compound & space group & case & theory & remark & result \\
\hline
reduced-density amorphous InGaZnO$_{4}$ (ρ = 5.24 g cm⁻³) & - & In atom (with a share of the trapped electrons; neighbours O at 2.08, 2.21 and 2.25 Å; nearest metal Zn at 2.66 Å; 2.96 Å from the defect) at interstitial H (charge -1; as a hydroxyl; nearest metals Ga at 2.5 Å, In at 2.6 Å, In at 2.9 Å, Ga at 2.9 Å and In at 3.0 Å) & r2SCAN meta-GGA & such values missed their lab check, which had only other elements; a learned potential made the glass; metals trap two of the electrons, and in HSE06 such forms are almost never as stable as charge +1; includes a lasting rearrangement of the glass & quadrupole coupling C_Q of ¹¹⁵In -431 MHz; field-gradient asymmetry η 0.25 \\
In-Ga-Zn oxide (amorphous, 1:3:6 metal atomic ratio) & - & O atom (bonded to 3 Zn; 3.92 Å from the defect) at interstitial H (charge +1; as a hydroxyl; nearest metals Ga at 2.4 Å, Zn at 2.6 Å, Zn at 2.7 Å, Zn at 2.8 Å and Ga at 3.2 Å) & r2SCAN meta-GGA & such values missed their lab check; a learned potential made the glass & quadrupole coupling C_Q of ¹⁷O 4.97 MHz; field-gradient asymmetry η 0.08 \\
methylated amorphous SiO2 (a model of SiOCH), with 2.8 Si-CH3 and 1.4 OH per nm², carrying the product of O-H* + Ru(tmm)(CO)3 → O-Ru(CO)3(tmm·H)* & - & reaction Ru(CO)3(tmm·H)* + H2 → RuH(CO)3* + tmm·H2, 1.45 nm² cell, gas at 10 Pa & transition-state theory on HSE06-D3(BJ)//r2SCAN+rVV10 & not checked against measurements; one patch of a glass that a learned potential made; the precursor's own reaction is doubtful; the slab may have a lower form & log10 of the net rate per site in s⁻¹, ignoring competing reactions (150 °C) -10.1; log10 of the net rate per site in s⁻¹, ignoring competing reactions (250 °C) -7.7; log10 of the net rate per site in s⁻¹, ignoring competing reactions (350 °C) -6.0; log10 of the net rate per site in s⁻¹, ignoring competing reactions (450 °C) -4.8 \\
clean Ru(0001) & - & reaction [C6H6N]* + Ru(cymene)(chd) → [C6H6N]Ru(cymene)* + chd (Ru(cymene)(chd) = (1,3-cyclohexadiene)(p-cymene)ruthenium) at a full inhibitor layer of aniline (bound by aniline → C6H6N* + ½ H2; 1.9 per nm²), less one molecule per cell,, 1.57 nm² cell & optB88-vdW//r2SCAN+rVV10 & not checked against measurements; the separated products may be too high & reaction energy (from the separated reactants to the separated products) -1.01 eV \\
In-Ga-Zn oxide (amorphous, 5:1:3 metal atomic ratio) & - & random atom, defect-free & LAK ΔSCF on r2SCAN geometries & not checked against measurements; a learned potential made the glass & core-level In 3d binding-energy shift (relative to its element's mean in the defect-free film, highest of 8 sites) 0.41 eV; scatter (1σ) of the core-level In 3d binding-energy shift (over 8 sites) 0.21 eV; core-level O 1s binding-energy shift (relative to its element's mean in the defect-free film, mean over 32 sites) -0.06 eV; core-level O 1s binding-energy shift (relative to its element's mean in the defect-free film, lowest of 32 sites) -0.89 eV; core-level O 1s binding-energy shift (relative to its element's mean in the defect-free film, highest of 32 sites) 0.80 eV; scatter (1σ) of the core-level O 1s binding-energy shift (over 32 sites) 0.38 eV \\
hafnium oxide & P2$_{1}$/c & baddeleyite structure, axes a < b < c, β = 100°, in hydrostatic tension & r2SCAN meta-GGA & past the peak, where the crystal may have given way & volume change (at 3.2% mean linear strain) 10.0 % \\
wurtzite Al$_{0.75}$Sc$_{0.25}$N with substitutional Zn (8.33% of cations) and substitutional O (8.33% of anions) & - & stress-free, one quasi-random Al32Sc12Zn4N44O4 cell & DFT-LDA & the same calculation in r2SCAN+rVV10 missed its lab check & electromechanical coupling kt² 20.8 % \\
gaseous MoF3 & - & name: molybdenum trifluoride & ωB97M-V//ωB97X-D3(BJ) & not checked against measurements; a ground state's spin is unsure & adiabatic electron affinity 1.19 eV; anion vertical detachment energy 2.21 eV \\